gas-phase reaction BH2(NHtBu) → BH + tBuNH2 by transition-state theory on PBE0-D3(BJ) (remark: not checked against measurements; the saddle lies below the separated products) -> log10 of the high-pressure rate constant in s⁻¹ (200 °C) -39.4, log10 of the high-pressure rate constant in s⁻¹ (300 °C) -29.4, log10 of the high-pressure rate constant in s⁻¹ (400 °C) -22.3
gas-phase reaction InH2Ph → InH + C6H6 by transition-state theory on r2SCAN-D4//PBE0-D3(BJ) (remark: not checked against measurements) -> log10 of the high-pressure rate constant in s⁻¹ (200 °C) -9.3, log10 of the high-pressure rate constant in s⁻¹ (300 °C) -5.3, log10 of the high-pressure rate constant in s⁻¹ (400 °C) -2.5
gas-phase reaction Al(OEt)3 → Al(OH)(OEt)2 + C2H4 by transition-state theory on ωB97M-V//PBE0-D3(BJ) (remark: not checked against measurements) -> log10 of the high-pressure rate constant in s⁻¹ (200 °C) -15.5, log10 of the high-pressure rate constant in s⁻¹ (300 °C) -10.3, log10 of the high-pressure rate constant in s⁻¹ (400 °C) -6.6
gas-phase reaction Zn(NiPr2)2 → Zn(NHiPr)(NiPr2) + propene by transition-state theory on ωB97M-V//PBE0-D3(BJ) (remark: not checked against measurements) -> log10 of the high-pressure rate constant in s⁻¹ (200 °C) -15.1, log10 of the high-pressure rate constant in s⁻¹ (300 °C) -10.1, log10 of the high-pressure rate constant in s⁻¹ (400 °C) -6.5
gas-phase reaction InCl2(NHEt) → InHCl2 + HN=CHMe by transition-state theory on ωB97M-V//PBE0-D3(BJ) (remark: not checked against measurements) -> log10 of the high-pressure rate constant in s⁻¹ (200 °C) -3.5, log10 of the high-pressure rate constant in s⁻¹ (300 °C) -0.6, log10 of the high-pressure rate constant in s⁻¹ (400 °C) 1.5
the gas-phase reaction GeH3(vinyl) → GeH2 + C2H4 by transition-state theory on ωB97M(2)//PBE0-D3(BJ) (remark: not checked against measurements) -> log10 of the high-pressure rate constant in s⁻¹ (200 °C) -13.7, log10 of the high-pressure rate constant in s⁻¹ (300 °C) -8.9, log10 of the high-pressure rate constant in s⁻¹ (400 °C) -5.6
the gas-phase reaction In(OiPr) → InH + Me2CO by transition-state theory on PBE0-D3(BJ)//ωB97M-V (remark: not checked against measurements; the saddle lies below the separated products) -> log10 of the high-pressure rate constant in s⁻¹ (200 °C) -0.1, log10 of the high-pressure rate constant in s⁻¹ (300 °C) 2.2, log10 of the high-pressure rate constant in s⁻¹ (400 °C) 3.8
the gas-phase reaction BH2(iBu) → BH3 + Me2C=CH2 by transition-state theory on ωB97M(2)//ωB97M-V (remark: not checked against measurements; the saddle lies below the separated products) -> log10 of the high-pressure rate constant in s⁻¹ (200 °C) 3.7, log10 of the high-pressure rate constant in s⁻¹ (300 °C) 6.0, log10 of the high-pressure rate constant in s⁻¹ (400 °C) 7.1
the gas-phase reaction GeMe3(NiPr2) → GeMe3(NHiPr) + propene by transition-state theory on r2SCAN-D4//PBE0-D3(BJ) (remark: not checked against measurements) -> log10 of the high-pressure rate constant in s⁻¹ (200 °C) -15.1, log10 of the high-pressure rate constant in s⁻¹ (300 °C) -10.1, log10 of the high-pressure rate constant in s⁻¹ (400 °C) -6.6
gas-phase reaction In(vinyl)Cl2 → InHCl2 + C2H2 by transition-state theory on CCSD(T)//PBE0-D3(BJ) (remark: not checked against measurements) -> log10 of the high-pressure rate constant in s⁻¹ (200 °C) -15.7, log10 of the high-pressure rate constant in s⁻¹ (300 °C) -10.6, log10 of the high-pressure rate constant in s⁻¹ (400 °C) -6.9
gas-phase reaction SeHI → Se + HI by transition-state theory on CCSD(T)//PBE0-D3(BJ) (remark: not checked against measurements; the products need a change of spin) -> log10 of the high-pressure rate constant in s⁻¹ (200 °C) -10.6, log10 of the high-pressure rate constant in s⁻¹ (300 °C) -6.4, log10 of the high-pressure rate constant in s⁻¹ (400 °C) -3.5
the gas-phase reaction ZrEt(NMe2)3 → ZrH(NMe2)3 + C2H4 by transition-state theory on ωB97M(2)//PBE0-D3(BJ) (remark: not checked against measurements) -> log10 of the high-pressure rate constant in s⁻¹ (200 °C) -3.0, log10 of the high-pressure rate constant in s⁻¹ (300 °C) -0.3, log10 of the high-pressure rate constant in s⁻¹ (400 °C) 1.7
gas-phase reaction SnH3(vinyl) → SnH2 + C2H4 by transition-state theory on r2SCAN-D4//PBE0-D3(BJ) (remark: not checked against measurements) -> log10 of the high-pressure rate constant in s⁻¹ (200 °C) -8.8, log10 of the high-pressure rate constant in s⁻¹ (300 °C) -5.0, log10 of the high-pressure rate constant in s⁻¹ (400 °C) -2.2
gas-phase reaction GeH3(NEtMe) → GeH4 + MeN=CHMe by transition-state theory on ωB97M(2)//PBE0-D3(BJ) (remark: not checked against measurements) -> log10 of the high-pressure rate constant in s⁻¹ (200 °C) -21.6, log10 of the high-pressure rate constant in s⁻¹ (300 °C) -15.4, log10 of the high-pressure rate constant in s⁻¹ (400 °C) -11.1
gas-phase reaction AlH2Br → AlH + HBr by transition-state theory on ωB97M-V//PBE0-D3(BJ) (remark: not checked against measurements) -> log10 of the high-pressure rate constant in s⁻¹ (200 °C) -17.6, log10 of the high-pressure rate constant in s⁻¹ (300 °C) -12.1, log10 of the high-pressure rate constant in s⁻¹ (400 °C) -8.2
the gas-phase reaction AlH2(OSiMe3) → AlH + SiMe3(OH) by transition-state theory on CCSD(T)//PBE0-D3(BJ) (remark: not checked against measurements) -> log10 of the high-pressure rate constant in s⁻¹ (200 °C) -21.9, log10 of the high-pressure rate constant in s⁻¹ (300 °C) -15.8, log10 of the high-pressure rate constant in s⁻¹ (400 °C) -11.5
gas-phase reaction InEt → InH + C2H4 by transition-state theory on ωB97M(2)//PBE0-D3(BJ) (remark: not checked against measurements) -> log10 of the high-pressure rate constant in s⁻¹ (200 °C) 0.8, log10 of the high-pressure rate constant in s⁻¹ (300 °C) 2.9, log10 of the high-pressure rate constant in s⁻¹ (400 °C) 4.4
gas-phase reaction GaMe2(NEt2) → GaHMe2 + EtN=CHMe by transition-state theory on PBE0-D3(BJ) (remark: not checked against measurements) -> log10 of the high-pressure rate constant in s⁻¹ (200 °C) -3.1, log10 of the high-pressure rate constant in s⁻¹ (300 °C) -0.2, log10 of the high-pressure rate constant in s⁻¹ (400 °C) 1.8
gas-phase reaction GeCl3(NHEt) → GeCl3(NH2) + C2H4 by transition-state theory on ωB97M-V//PBE0-D3(BJ) (remark: not checked against measurements) -> log10 of the high-pressure rate constant in s⁻¹ (200 °C) -19.9, log10 of the high-pressure rate constant in s⁻¹ (300 °C) -14.0, log10 of the high-pressure rate constant in s⁻¹ (400 °C) -9.8
the gas-phase reaction PH2(NiPr2) → PH2(NHiPr) + propene by transition-state theory on ωB97M-V//PBE0-D3(BJ) (remark: not checked against measurements) -> log10 of the high-pressure rate constant in s⁻¹ (200 °C) -18.1, log10 of the high-pressure rate constant in s⁻¹ (300 °C) -12.5, log10 of the high-pressure rate constant in s⁻¹ (400 °C) -8.6
the gas-phase reaction Ta(NtBu)(NEt2)3 → Ta(NtBu)(NHEt)(NEt2)2 + C2H4 by transition-state theory on ωB97M(2)//PBE0-D3(BJ) (remark: not checked against measurements) -> log10 of the high-pressure rate constant in s⁻¹ (200 °C) -17.7, log10 of the high-pressure rate constant in s⁻¹ (300 °C) -12.3, log10 of the high-pressure rate constant in s⁻¹ (400 °C) -8.4
gas-phase reaction BiH2(iBu) → BiH3 + Me2C=CH2 by transition-state theory on CCSD(T)//PBE0-D3(BJ) (remark: not checked against measurements; a lower saddle may have been missed) -> log10 of the high-pressure rate constant in s⁻¹ (200 °C) -9.7, log10 of the high-pressure rate constant in s⁻¹ (300 °C) -5.6, log10 of the high-pressure rate constant in s⁻¹ (400 °C) -2.7
gas-phase reaction SeH(OMe) → SeH2 + HCHO by transition-state theory on ωB97M(2)//ωB97M-V (remark: not checked against measurements) -> log10 of the high-pressure rate constant in s⁻¹ (200 °C) -17.2, log10 of the high-pressure rate constant in s⁻¹ (300 °C) -11.9, log10 of the high-pressure rate constant in s⁻¹ (400 °C) -8.3
gas-phase reaction SnH3F → SnH2 + HF by transition-state theory on PBE0-D3(BJ) (remark: not checked against measurements) -> log10 of the high-pressure rate constant in s⁻¹ (200 °C) -8.7, log10 of the high-pressure rate constant in s⁻¹ (300 °C) -4.7, log10 of the high-pressure rate constant in s⁻¹ (400 °C) -1.9